Crystal  System  Functional  Remark  Energy of the initial state relative to the neutral dangling bond alone, H2 in the gas and an electron at the conduction edge of Si [eV]  Energy of the transition state relative to the neutral dangling bond alone, H2 in the gas and an electron at the conduction edge of Si [eV]  Energy of the final state relative to the neutral dangling bond alone, H2 in the gas and an electron at the conduction edge of Si [eV]
a Si dangling bond (backed by two Si and one O) near the interface of Al2O3 on Si(001)  0.6 Å into the Si from interface 1, the upper (001) face of Si against Al2O3, total charge -1, reaction: Si-H + H in a bond of the channel → bare Si + H2  r²SCAN  one path at one site in one model; the bonds that change differ from those named; the same calculation in HSE06 missed its lab check  0.00  1.04  0.03